Simulation summary

r²SCAN run on Ni4AuSn5 (P4/mmm) (remark: doubtful: it includes the strain energy of another functional's geometry) finished: ΔHf = 0.11 eV/atom
PBEsol+DMFT run on LaFeN2 (P3121) finished: largest screened d-shell local moment in the paramagnetic phase = 2.501 μ_B, largest equal-time local magnetic moment of any d shell = 2.935 μ_B
GGA-PBEsol run on UNi5 (F-43m) (remark: without LO-TO splitting) finished: highest phonon wavenumber at q = 0 (without LO–TO splitting) = 415 cm^-1
GGA-PBEsol run on PrAg7O12 (Im-3), +2.25% uniaxial strain along [110], other dimensions held finished: electronic DOS in a window of about ±0.4 eV centered on the Fermi energy = 0.362 states/eV per atom, E_strained − E_unstrained = 3.805 meV per atom, σ_uniaxial (tensile > 0) = 4.821 GPa
GGA-PBEsol run on Au4Ag4Ge (I4/mmm) finished: mean atomic volume = 16.9 Å^3/atom
HSE run on Ba5Bi2OTe (P4/mmm) finished: calculated energy gap = 1.00 eV
MACE-MPA-0 (machine-learned potential) run on TiRuPtCu (Pmmm), at 6 GPa finished: mean atomic volume = 13.7 Å^3/atom
PET-OMat-S (machine-learned potential) run on Ti3Co5Al4 (Pmm2), +4.5% biaxial strain in the (010) plane finished: E_strained − E_unstrained = 33.07 meV per atom, mean in-plane stress σ∥ (positive = tensile) = 7.869 GPa
r²SCAN run on CdTl4P4Se (R3m), +1.2% uniaxial strain along [1-100] finished: average transverse strain = -0.344 %
DFT-LDA run on Ca3As2 (P63/mmc) finished: average electron effective mass = 0.21 m₀
PET-OMAD-S (machine-learned potential) run on HgCd6S3Se4 (R3m) (remark: without LO-TO splitting) finished: highest phonon wavenumber at q = 0 (without LO–TO splitting) = 236 cm^-1
GGA-PBEsol run on NbCu2CoAl2 (Pmma), +2% uniaxial strain along [010], other dimensions held finished: electronic DOS in a window of about ±0.4 eV centered on the Fermi energy = 0.594 states/eV per atom, E_strained − E_unstrained = 2.988 meV per atom, σ_uniaxial (tensile > 0) = 3.887 GPa
r2SCAN+D3(BJ) run on zirconium molybdate (C2/m), -1.6% uniaxial strain along [001] finished: unit-cell edge length a = 9.779 angstrom, b = 6.035 angstrom, unit-cell parameter c = 5.359 angstrom, crystal density = 4.328 g cm⁻³, average nearest-neighbor distance = 1.790 angstrom, d_min(O–first shell) = 1.717 angstrom [experimental value: unstrained ZrMo2O8 (phase not stated): density 3.9 g/cm³]
SevenNet-l3i5 (machine-learned potential) run on TaNbIr (Fmmm) finished: frequency of the lowest Γ-point optical mode (negative values denote imaginary frequencies) = 57.47 cm^-1
GGA-PBEsol run on Ca2ZrSnS6 (P21/c) finished: calculated minimum direct energy gap = 0.711 eV
PET-OMat-S (machine-learned potential) run on VRuCoNi (Pmmm), on the lattice of VRuCoPt finished: polycrystalline shear modulus in the Voigt-Reuss-Hill approximation = 94.84 GPa, Young's modulus (Voigt–Reuss–Hill average) = 239.5 GPa, isotropic Poisson ratio (VRH) = 0.263, longitudinal wave speed cL in a polycrystal = 5.883 km/s, vt (polycrystal) = 3.338 km/s, Debye temperature ΘD from the average sound velocity = 468.1 K